{"formula": "AgGa4Al3", "sg": "C2/m", "xc": "DFT-PBEsol", "ΔHf [eV per atom]": 0.0}
{"formula": "AgCa2IO6", "sg": "R3", "case": "neutral interstitial I (I_i), vs. pure elements, 30 atoms/cell", "xc": "DFT (LDA)", "remark": "doubtful: it includes the strain energy of another functional's geometry", "defect formation enthalpy ΔHf [eV]": 1.3}
{"formula": "CoIr2Ru", "case": "thin (100)-oriented layer, approximately 8 Å in thickness, {110}-oriented in the parent tetragonal frame, nickel in place of the outermost ruthenium", "xc": "HISS", "magnetic moment [μ_B/atom]": 1.2}
{"formula": "Mo2S4V", "sg": "P-1", "case": "W substitutional on Mo (W_Mo), 1 out of 8", "xc": "PBEsol+DMFT", "remark": "doubtful: the cells may differ in a second way, such as a distortion that only some of them made, so their differences needn't come from the stated change", "highest long-lived on-site d-electron moment in the paramagnetic (PM) phase [μ_B]": 2.207, "largest instantaneous d-shell moment m_inst [μ_B]": 2.610}